DFT results

rhombohedral RbCrSe<sub>2</sub>(11-20) slab (R-3m, no. 166), 3.8 Å slab by HSE06 → largest atomic spin magnetic moment 3.309 Bohr magnetons